DFT results

[DFT-PBEsol] Al5N2As3 (R3m): lowest q = 0 optical phonon frequency ν_opt (minus sign if imaginary) = 49.11 1/cm
[DFT (r2SCAN)] Sb3AsN4O4 (P1): D_calc = 4.143 g/cc, mean NN distance = 1.850 Å, unit-cell edge length a = 5.371 Å, cell length b = 5.395 Å, cell parameter along the c axis = 7.781 Å, mean separation ⟨d⟩ between antimony and its 4 closest neighbors = 1.934 Å
[DFT (LDA)] A15 Mo3Sn: ΔH_f = 0.0 eV/atom
[r2SCAN+SOC] Pb6S5 (C2/m): calculated band-gap energy = 0.0 eV